With transition-state theory on ωB97M-V//r²SCAN+rVV10, we obtain for the reaction O-[C4H12NSi]* + HfCpCl3 → O-Hf(C5H5)Cl2* + [C4H12NSi]Cl (HfCpCl3 = trichloro(cyclopentadienyl)hafnium) at a full inhibitor layer of bis(dimethylamino)dimethylsilane (bound by SiMe2(NMe2)2 + H* → SiC4H12N* + C2H7N; 2.1 per nm²), less one molecule per cell, on amorphous SiO2 with 4.1 OH per nm² (1.45 nm² cell, gas at 10 Pa) (remark: not checked against measurements; one patch of a glass that a learned potential made; the reference layer relaxed to a lower form; the slab has a lower form; with estimated vibrations) a log10 of the rate constant of the reaction from the adsorbed state in s⁻¹ (250 °C) of -2.6.
Calculations on the reaction Mo(CO)6 → Mo(CO)5* + CO at a full inhibitor layer of hexafluoroacetylacetone (enol) (bound by Hhfac + NH2* → C5HO2F6* + NH3; 1.7 per nm²), less one molecule per cell, on amorphous Si3N4 with 4.3 NH2 and 4.3 NH per nm² (1.16 nm² cell, gas at 10 Pa) with transition-state theory on HSE06-D3(BJ)//r²SCAN+rVV10 (remark: not checked against measurements; its edge-sharing tetrahedra may be unusually reactive; one patch of a glass that a learned potential made; the slab has a lower form; with estimated vibrations) yield a log10 of the rate constant of the reaction from the adsorbed state in s⁻¹ (250 °C) of -2.6.